Computed values

Li3Ag [Fm-3m], (110) surface, 11.3 Å film | PBE+D4 (remark: doubtful) | electronic density of states near the Fermi level (within about 0.2 eV): 0.431 states/eV per atom
tetrapalladium sulfide [P-42$_{1}$c] | LDA | electronic density of states near the Fermi level (within about 0.2 eV): 0.503 states/eV per atom
FeCoNi [I4mm] | PBE | electronic density of states near the Fermi level (within about 0.2 eV): 1.064 states/eV per atom | average Fermi velocity: 2.732 10⁵ m/s | spin polarization near the Fermi level: -69.04 % | largest on-site spin moment: 2.623 μ_B
HfTiSi2 [Pmc21], (010) surface, 10.3 Å film | r²SCAN+SOC | electronic density of states near the Fermi level (within about 0.2 eV): 0.643 states/eV per atom
D022 vanadium trialuminide (100) surface, d$_{slab}$ = 3.7 Å | r²SCAN | electronic density of states near the Fermi level (within about 0.2 eV): 0.599 states/eV per atom | spin polarization near the Fermi level: -4.69 % | largest on-site spin moment: 1.810 μ_B
Pt$_{2}$Si$_{3}$ (0001) surface [P6$_{3}$/mmc], d$_{slab}$ = 6.1 Å | PBE | electronic density of states near the Fermi level (within about 0.2 eV): 0.349 states/eV per atom
rock salt vanadium(IV) carbide (001) surface [Fm-3m], d$_{slab}$ = 10.3 Å | LDA | electronic density of states near the Fermi level (within about 0.2 eV): 0.556 states/eV per atom
niobium gallium carbide [P6$_{3}$/mmc] | PBE | electronic density of states near the Fermi level (within about 0.2 eV): 0.412 states/eV per atom
half-Heusler MnPtSb | r²SCAN+rVV10 | electronic density of states near the Fermi level (within about 0.2 eV): 0.306 states/eV per atom | average Fermi velocity: 8.078 10⁵ m/s | spin polarization near the Fermi level: 41.59 % | largest on-site spin moment: 4.129 μ_B [experimental value: ordered moment 4.02 μB (half-Heusler, for Mn, spin moment only, XMCD sum rules)]
D019 MoCo$_{3}$ (10-10) surface, d$_{slab}$ = 8.8 Å | r²SCAN+rVV10 (remark: doubtful) | electronic density of states near the Fermi level (within about 0.2 eV): 0.829 states/eV per atom | spin polarization near the Fermi level: -19.74 % | largest on-site spin moment: 1.813 μ_B
ε-FeSi-type nickel monosilicide (001) surface, d$_{slab}$ = 8.9 Å | r²SCAN | electronic density of states near the Fermi level (within about 0.2 eV): 0.302 states/eV per atom
metallic silver, slab model of the (111) surface, approx. thickness 12 Å, Cu instead of the outermost Ag | PBEsol | electronic density of states near the Fermi level (within about 0.2 eV): 0.309 states/eV per atom
Pd2GeSi [Pmn21], (100) surface, 5.2 Å film | PBEsol | electronic density of states near the Fermi level (within about 0.2 eV): 0.374 states/eV per atom
ordered Zr$_{0.5}$Ti$_{0.5}$Ge$_{0.5}$Si$_{1.5}$ (100) surface [C2], d$_{slab}$ = 4.4 Å | PBE | electronic density of states near the Fermi level (within about 0.2 eV): 0.523 states/eV per atom
ordered Zr$_{0.5}$Ti$_{0.5}$Si (010) surface [Pmn2$_{1}$], d$_{slab}$ = 6.7 Å | PBE | electronic density of states near the Fermi level (within about 0.2 eV): 0.511 states/eV per atom
SrAu$_{2}$ (11-20) surface [P6/mmm], d$_{slab}$ = 9.6 Å | WC | electronic density of states near the Fermi level (within about 0.2 eV): 0.299 states/eV per atom